According to ωB97X-D3(BJ), gaseous Si(CH2SiMe3)Cl3⁺ (doublet, cation of: trichloro(trimethylsilylmethyl)silane) has a largest Cl-Si-Cl angle (at the central atom) of 112 degrees.